{"compound": "hydroxylated monoclinic HfO2(-111), with 2.3 terminal OH, 2.3 bridging OH and 2.3 H2O per nm²", "system": "reaction O-H* + SiCl4 → O-SiCl3* + HCl (first ligand exchange), 1.31 nm² cell", "method": "r²SCAN+rVV10", "calculated HOMO–LUMO gap of the thin slab before reaction (including surface states) [eV]": 4.82}
{"compound": "the gas-phase ligand exchange AlH2F + BH3 → AlH3 + BH2F", "method": "collision-limit rate theory on CCSD(T)//ωB97X-D3(BJ)", "remark": "not checked against measurements; no saddle was found, and the real rate may be far lower; the pair may be trapped as a complex", "upper bound on log10(k∞/cm³ molecule⁻¹ s⁻¹) at 100 °C": -15.3, "upper bound on log10(k∞/cm³ molecule⁻¹ s⁻¹) at 200 °C": -14.0, "upper bound on log10(k∞/cm³ molecule⁻¹ s⁻¹) at 300 °C": -13.1, "upper bound on log10(k∞/cm³ molecule⁻¹ s⁻¹) at 400 °C": -12.5}